DFT results

Ni4B9N9Br8 (P3m1) by r²SCAN+rVV10 (remark: the magnetic order is undecided) → largest atomic moment 1.55 μB, magnetisation 0.20 T, lead of parallel spins over the best other order 0.0 meV per magnetic atom
WNd<sub>6</sub>O<sub>12</sub> (R-3, No. 148), temperature: 300 by r2SCAN → lattice thermal conductivity in its best direction at 300 K by the Boltzmann equation in r2SCAN 4.51 W/(m K), mean lattice thermal conductivity with one isotope of each element at 300 K by the Boltzmann equation in r2SCAN 3.88 W/(m K), share of the heat-carrying phonons' scattering that is by four-phonon collisions at 300 K by the Boltzmann equation in r2SCAN 6.9 %, free path beyond which half of the heat is carried at 300 K by the Boltzmann equation in r2SCAN 40.5 nm, lattice thermal conductivity along a at 300 K by the Boltzmann equation in r2SCAN 3.54 W/(m K), lattice thermal conductivity along b at 300 K by the Boltzmann equation in r2SCAN 3.54 W/(m K)